Computed values

gallium mononitride, Cd replacing Ga paired with Sn replacing Ga, charge +1, spin 1/2, about Cs symmetry, nucleus: Ga with 4 N at 1.93 to 1.95 Å, 1.95 Å from the atom with the most spin | DD-PBE0 on HSE06 geometries (remark: the isotropic part lacks core polarization) | isotropic ⁶⁹Ga hyperfine coupling a: -82.9 MHz | axial ⁶⁹Ga hyperfine coupling b (A∥ = a + 2b): 1.70 MHz